Calculated properties

Within r²SCAN, CeAl [Cmcm, No. 63] is found to have an average Ce Bader charge of 0.92 e and an average Al Bader charge of -0.92 e.
ordered Ga₀.₅Al₀.₅P [R3m, No. 160] was studied in r²SCAN, where its average Ga Bader charge equals 0.91 e, its average Al Bader charge equals 2.19 e and its average P Bader charge equals -1.55 e.
Within r²SCAN, Ba4YRu3O12 [Cm] is found to have an average Ba Bader charge of 1.62 e, an average Y Bader charge of 2.20 e, an average Ru Bader charge of 1.84 e and an average O Bader charge of -1.18 e.
YbClF [P4/nmm, No. 129] was studied in r²SCAN, where its average Yb Bader charge equals 1.66 e, its average Cl Bader charge equals -0.82 e and its average F Bader charge equals -0.84 e.
Within r²SCAN, Y₆FeAl₂ [P6̄2m, No. 189] is found to have an average Y Bader charge of 1.21 e, an average Fe Bader charge of -2.84 e and an average Al Bader charge of -2.22 e.
Within r²SCAN, Ba2CdZnO2Se2 [P3m1] is found to have an average Ba Bader charge of 1.52 e, an average Cd Bader charge of 0.87 e, an average Zn Bader charge of 0.93 e, an average O Bader charge of -1.37 e and an average Se Bader charge of -1.05 e.
SrPt₄ZnSb [R3̄, No. 148] was studied in r²SCAN, where its average Sr Bader charge equals 1.42 e, its average Pt Bader charge equals -0.65 e, its average Zn Bader charge equals 0.47 e and its average Sb Bader charge equals 0.71 e.
Within r2SCAN+U, Li₄MnCr₃O₈ [C2/m, No. 12] is found to have an average Li Bader charge of 0.90 e, an average Mn Bader charge of 1.78 e, an average Cr Bader charge of 1.82 e and an average O Bader charge of -1.36 e.